Calculated properties

Task: estimate the a collision-limit estimate on PBE0-D3(BJ) result for the gas-phase reaction AlH2(NMe2) → AlH2 + NMe2 (remark: not checked against measurements).
Answer: upper-bound log10 k(p→∞) at 200 °C, with k in s⁻¹ -22.5, upper-bound log10 k(p→∞) at 300 °C, with k in s⁻¹ -15.3 and upper-bound log10 k(p→∞) at 400 °C, with k in s⁻¹ -10.2

Task: estimate the a collision-limit estimate on CCSD(T)//PBE0-D3(BJ) result for the gas-phase reaction AlEt3(NH3) → AlEt3 + NH3 (remark: not checked against measurements).
Answer: upper-bound log10 k(p→∞) at 200 °C, with k in s⁻¹ 6.4, upper-bound log10 k(p→∞) at 300 °C, with k in s⁻¹ 8.3 and upper-bound log10 k(p→∞) at 400 °C, with k in s⁻¹ 9.6

Q: What does a collision-limit estimate on ωB97M(2)//PBE0-D3(BJ) give for the gas-phase reaction Zn(iPr-fmd)2 → Zn(iPr-fmd) + iPr-fmd (iPr-fmd: N,N'-diisopropylformamidinato) (remark: not checked against measurements)?
A: The upper-bound log10 k(p→∞) at 200 °C, with k in s⁻¹ is -20.5, the upper-bound log10 k(p→∞) at 300 °C, with k in s⁻¹ is -13.1 and the upper-bound log10 k(p→∞) at 400 °C, with k in s⁻¹ is -7.9.

Q: What does a collision-limit estimate on CCSD(T)//PBE0-D3(BJ) give for the gas-phase reaction Zr(CH2tBu)Cl3 → ZrCl3 + CH2tBu (remark: not checked against measurements)?
A: The upper-bound log10 k(p→∞) at 200 °C, with k in s⁻¹ is -11.7, the upper-bound log10 k(p→∞) at 300 °C, with k in s⁻¹ is -6.2 and the upper-bound log10 k(p→∞) at 400 °C, with k in s⁻¹ is -2.4.

Task: estimate the a collision-limit estimate on ωB97M-V//PBE0-D3(BJ) result for the gas-phase reaction GaMe(OMe)2 → GaMe(OMe) + OMe (remark: not checked against measurements).
Answer: upper-bound log10 k(p→∞) at 200 °C, with k in s⁻¹ -22.0, upper-bound log10 k(p→∞) at 300 °C, with k in s⁻¹ -14.8 and upper-bound log10 k(p→∞) at 400 °C, with k in s⁻¹ -9.8

Q: What does a collision-limit estimate on CCSD(T)//PBE0-D3(BJ) give for the gas-phase reaction [AlMe2(OtBu)]2 → 2 AlMe2(OtBu) (remark: not checked against measurements)?
A: The upper-bound log10 k(p→∞) at 200 °C, with k in s⁻¹ is -6.8, the upper-bound log10 k(p→∞) at 300 °C, with k in s⁻¹ is -1.9 and the upper-bound log10 k(p→∞) at 400 °C, with k in s⁻¹ is 1.5.

Task: estimate the a collision-limit estimate on r²SCAN-D4//PBE0-D3(BJ) result for the gas-phase reaction Ge(MeCp)2 → Ge(MeCp) + MeCp (remark: not checked against measurements).
Answer: upper-bound log10 k(p→∞) at 200 °C, with k in s⁻¹ -6.7, upper-bound log10 k(p→∞) at 300 °C, with k in s⁻¹ -2.0 and upper-bound log10 k(p→∞) at 400 °C, with k in s⁻¹ 1.3

Q: What does a collision-limit estimate on ωB97M(2)//PBE0-D3(BJ) give for the gas-phase reaction SiMe3I → SiMe3 + I (remark: not checked against measurements)?
A: The upper-bound log10 k(p→∞) at 200 °C, with k in s⁻¹ is -21.2, the upper-bound log10 k(p→∞) at 300 °C, with k in s⁻¹ is -14.6 and the upper-bound log10 k(p→∞) at 400 °C, with k in s⁻¹ is -10.0.

Q: What does a collision-limit estimate on ωB97M-V//PBE0-D3(BJ) give for the gas-phase reaction Nb(NtBu)H3 → Nb(NtBu)H2 + H (remark: not checked against measurements)?
A: The upper-bound log10 k(p→∞) at 200 °C, with k in s⁻¹ is -15.7, the upper-bound log10 k(p→∞) at 300 °C, with k in s⁻¹ is -9.9 and the upper-bound log10 k(p→∞) at 400 °C, with k in s⁻¹ is -5.9.

Q: What does a collision-limit estimate on CCSD(T)//PBE0-D3(BJ) give for the gas-phase reaction TaCl4I → TaCl4 + I (remark: not checked against measurements)?
A: The upper-bound log10 k(p→∞) at 200 °C, with k in s⁻¹ is -6.1, the upper-bound log10 k(p→∞) at 300 °C, with k in s⁻¹ is -2.1 and the upper-bound log10 k(p→∞) at 400 °C, with k in s⁻¹ is 0.7.

Task: estimate the a collision-limit estimate on PBE0-D3(BJ) result for the gas-phase reaction Cu(hfac)(OH2) → Cu(hfac) + H2O (hfac: hexafluoroacetylacetonato) (remark: not checked against measurements).
Answer: upper-bound log10 k(p→∞) at 200 °C, with k in s⁻¹ 7.6, upper-bound log10 k(p→∞) at 300 °C, with k in s⁻¹ 9.2 and upper-bound log10 k(p→∞) at 400 °C, with k in s⁻¹ 10.3

Task: estimate the a collision-limit estimate on CCSD(T)//PBE0-D3(BJ) result for the gas-phase reaction AlCpMe2 → AlCpMe + Me (remark: not checked against measurements).
Answer: upper-bound log10 k(p→∞) at 200 °C, with k in s⁻¹ -17.5, upper-bound log10 k(p→∞) at 300 °C, with k in s⁻¹ -11.2 and upper-bound log10 k(p→∞) at 400 °C, with k in s⁻¹ -6.9

Task: estimate the a collision-limit estimate on PBE0-D3(BJ) result for the gas-phase reaction Zr(NMe2)3(OMe) → Zr(NMe2)3 + OMe (remark: not checked against measurements).
Answer: upper-bound log10 k(p→∞) at 200 °C, with k in s⁻¹ -32.3, upper-bound log10 k(p→∞) at 300 °C, with k in s⁻¹ -23.4 and upper-bound log10 k(p→∞) at 400 °C, with k in s⁻¹ -17.1

Q: What does a collision-limit estimate on PBE0-D3(BJ) give for the gas-phase reaction Rh(EtCp)(CO)2 → Rh(CO)2 + EtCp (remark: not checked against measurements)?
A: The upper-bound log10 k(p→∞) at 200 °C, with k in s⁻¹ is -18.8, the upper-bound log10 k(p→∞) at 300 °C, with k in s⁻¹ is -11.9 and the upper-bound log10 k(p→∞) at 400 °C, with k in s⁻¹ is -7.0.

Q: What does a collision-limit estimate on ωB97M-V//PBE0-D3(BJ) give for the gas-phase reaction Zr(MeCp)2Me(OMe) → Zr(MeCp)2Me + OMe (remark: not checked against measurements)?
A: The upper-bound log10 k(p→∞) at 200 °C, with k in s⁻¹ is -26.9, the upper-bound log10 k(p→∞) at 300 °C, with k in s⁻¹ is -18.8 and the upper-bound log10 k(p→∞) at 400 °C, with k in s⁻¹ is -13.1.

Task: estimate the a collision-limit estimate on ωB97M(2)//PBE0-D3(BJ) result for the gas-phase reaction [InBr]2 → 2 InBr (remark: not checked against measurements).
Answer: upper-bound log10 k(p→∞) at 200 °C, with k in s⁻¹ 7.2, upper-bound log10 k(p→∞) at 300 °C, with k in s⁻¹ 8.9 and upper-bound log10 k(p→∞) at 400 °C, with k in s⁻¹ 10.0

Task: estimate the a collision-limit estimate on PBE0-D3(BJ) result for the gas-phase reaction TaCl4(OMe) → TaCl3(OMe) + Cl (remark: not checked against measurements).
Answer: upper-bound log10 k(p→∞) at 200 °C, with k in s⁻¹ -24.3, upper-bound log10 k(p→∞) at 300 °C, with k in s⁻¹ -17.0 and upper-bound log10 k(p→∞) at 400 °C, with k in s⁻¹ -12.0

Task: estimate the a collision-limit estimate on CCSD(T)//PBE0-D3(BJ) result for the gas-phase reaction IrCp(C4H6) → Ir(C4H6) + Cp (C4H6: butadiene) (remark: not checked against measurements).
Answer: upper-bound log10 k(p→∞) at 200 °C, with k in s⁻¹ -37.3, upper-bound log10 k(p→∞) at 300 °C, with k in s⁻¹ -27.1 and upper-bound log10 k(p→∞) at 400 °C, with k in s⁻¹ -20.0

Q: What does a collision-limit estimate on r²SCAN-D4//PBE0-D3(BJ) give for the gas-phase reaction TeMeCl → TeMe + Cl (remark: not checked against measurements; spin-orbit coupling is treated only roughly)?
A: The upper-bound log10 k(p→∞) at 200 °C, with k in s⁻¹ is -12.7, the upper-bound log10 k(p→∞) at 300 °C, with k in s⁻¹ is -7.8 and the upper-bound log10 k(p→∞) at 400 °C, with k in s⁻¹ is -4.3.

Q: What does a collision-limit estimate on PBE0-D3(BJ) give for the gas-phase reaction GeMe3(SiH3) → GeMe2(SiH3) + Me (remark: not checked against measurements)?
A: The upper-bound log10 k(p→∞) at 200 °C, with k in s⁻¹ is -15.7, the upper-bound log10 k(p→∞) at 300 °C, with k in s⁻¹ is -9.7 and the upper-bound log10 k(p→∞) at 400 °C, with k in s⁻¹ is -5.5.

Q: What does a collision-limit estimate on ωB97M(2)//PBE0-D3(BJ) give for the gas-phase reaction Zr(MeCp)(NEt2)3 → Zr(MeCp)(NEt2)2 + NEt2 (remark: not checked against measurements)?
A: The upper-bound log10 k(p→∞) at 200 °C, with k in s⁻¹ is -17.3, the upper-bound log10 k(p→∞) at 300 °C, with k in s⁻¹ is -10.6 and the upper-bound log10 k(p→∞) at 400 °C, with k in s⁻¹ is -6.0.

Task: estimate the a collision-limit estimate on ωB97M-V//PBE0-D3(BJ) result for the gas-phase reaction CH3F → CH3 + F (remark: not checked against measurements).
Answer: upper-bound log10 k(p→∞) at 200 °C, with k in s⁻¹ -33.9, upper-bound log10 k(p→∞) at 300 °C, with k in s⁻¹ -24.9 and upper-bound log10 k(p→∞) at 400 °C, with k in s⁻¹ -18.7

Task: estimate the a collision-limit estimate on ωB97M-V//PBE0-D3(BJ) result for the gas-phase reaction ZnCl(OSiH3) → Zn(OSiH3) + Cl (remark: not checked against measurements).
Answer: upper-bound log10 k(p→∞) at 200 °C, with k in s⁻¹ -31.3, upper-bound log10 k(p→∞) at 300 °C, with k in s⁻¹ -22.9 and upper-bound log10 k(p→∞) at 400 °C, with k in s⁻¹ -17.0

Q: What does a collision-limit estimate on CCSD(T)//PBE0-D3(BJ) give for the gas-phase reaction InMe2(NHEt) → InMe2 + NHEt (remark: not checked against measurements)?
A: The upper-bound log10 k(p→∞) at 200 °C, with k in s⁻¹ is -13.6, the upper-bound log10 k(p→∞) at 300 °C, with k in s⁻¹ is -7.8 and the upper-bound log10 k(p→∞) at 400 °C, with k in s⁻¹ is -3.8.

Q: What does a collision-limit estimate on CCSD(T)//PBE0-D3(BJ) give for the gas-phase reaction SbEt2 → SbEt + Et (remark: not checked against measurements)?
A: The upper-bound log10 k(p→∞) at 200 °C, with k in s⁻¹ is -3.5, the upper-bound log10 k(p→∞) at 300 °C, with k in s⁻¹ is 0.6 and the upper-bound log10 k(p→∞) at 400 °C, with k in s⁻¹ is 3.4.

Task: estimate the a collision-limit estimate on ωB97M-V//PBE0-D3(BJ) result for the gas-phase reaction Ru(allyl)2(cod) → Ru(allyl)2 + cod (cod: 1,5-cyclooctadiene) (remark: not checked against measurements; unsure, as CCSD(T) disagrees; a ground state's spin is unsure).
Answer: upper-bound log10 k(p→∞) at 200 °C, with k in s⁻¹ -3.6, upper-bound log10 k(p→∞) at 300 °C, with k in s⁻¹ 0.8 and upper-bound log10 k(p→∞) at 400 °C, with k in s⁻¹ 3.8

Q: What does a collision-limit estimate on r²SCAN-D4//PBE0-D3(BJ) give for the gas-phase reaction GaCl3(NHMe2) → GaCl3 + HNMe2 (remark: not checked against measurements)?
A: The upper-bound log10 k(p→∞) at 200 °C, with k in s⁻¹ is 1.2, the upper-bound log10 k(p→∞) at 300 °C, with k in s⁻¹ is 4.2 and the upper-bound log10 k(p→∞) at 400 °C, with k in s⁻¹ is 6.3.

Task: estimate the a collision-limit estimate on CCSD(T)//PBE0-D3(BJ) result for the gas-phase reaction HfCl4(NHMe2) → HfCl4 + HNMe2 (remark: not checked against measurements).
Answer: upper-bound log10 k(p→∞) at 200 °C, with k in s⁻¹ 5.9, upper-bound log10 k(p→∞) at 300 °C, with k in s⁻¹ 8.0 and upper-bound log10 k(p→∞) at 400 °C, with k in s⁻¹ 9.5

Task: estimate the a collision-limit estimate on r²SCAN-D4//PBE0-D3(BJ) result for the gas-phase reaction PH2(CF3) → PH2 + CF3 (remark: not checked against measurements).
Answer: upper-bound log10 k(p→∞) at 200 °C, with k in s⁻¹ -12.2, upper-bound log10 k(p→∞) at 300 °C, with k in s⁻¹ -6.9 and upper-bound log10 k(p→∞) at 400 °C, with k in s⁻¹ -3.2

Q: What does a collision-limit estimate on ωB97M(2)//PBE0-D3(BJ) give for the gas-phase reaction GeCl3(SMe) → GeCl3 + SMe (remark: not checked against measurements)?
A: The upper-bound log10 k(p→∞) at 200 °C, with k in s⁻¹ is -14.9, the upper-bound log10 k(p→∞) at 300 °C, with k in s⁻¹ is -9.0 and the upper-bound log10 k(p→∞) at 400 °C, with k in s⁻¹ is -4.9.

Task: estimate the a collision-limit estimate on CCSD(T)//PBE0-D3(BJ) result for the gas-phase reaction YCl3(NH3) → YCl3 + NH3 (remark: not checked against measurements).
Answer: upper-bound log10 k(p→∞) at 200 °C, with k in s⁻¹ 1.0, upper-bound log10 k(p→∞) at 300 °C, with k in s⁻¹ 3.8 and upper-bound log10 k(p→∞) at 400 °C, with k in s⁻¹ 5.7

Q: What does a collision-limit estimate on ωB97M-V//PBE0-D3(BJ) give for the gas-phase reaction LaCp3(NH2Me) → LaCp3 + MeNH2 (remark: not checked against measurements)?
A: The upper-bound log10 k(p→∞) at 200 °C, with k in s⁻¹ is 8.2, the upper-bound log10 k(p→∞) at 300 °C, with k in s⁻¹ is 9.9 and the upper-bound log10 k(p→∞) at 400 °C, with k in s⁻¹ is 11.0.